B2 InRh by PBE (remark: without LO-TO splitting) → ω_max(Γ) 166 1/cm
NaGdO2 [I41/amd] by PET-OMat-S (machine-learned potential) (remark: without LO-TO splitting) → ω_max(Γ) 391 1/cm
Al2NP [R3m], under uniaxial strain of +1% in the [11-20] direction, other dimensions fixed by PBE+D3 (remark: without LO-TO splitting) → ω_max(Γ) 636 1/cm
CdZnSSe [Pmm2], -1.6% uniaxial strain along [001] by PBE (remark: without LO-TO splitting) → ω_max(Γ) 254 1/cm
NaAgCl2 [P4/mmm], +1.6% biaxial strain in the (110) plane by PBEsol (remark: without LO-TO splitting) → ω_max(Γ) 218 1/cm
SrHg2As2 [I4/mmm] by PET-OMat-S (machine-learned potential) (remark: without LO-TO splitting) → ω_max(Γ) 195 1/cm
In3P2As [P3m1], +1.5% biaxial strain in the (0001) plane by PBE (remark: without LO-TO splitting) → ω_max(Γ) 306 1/cm
nickeline (nickel arsenide) [P63/mmc] by PBE (remark: without LO-TO splitting) → ω_max(Γ) 277 1/cm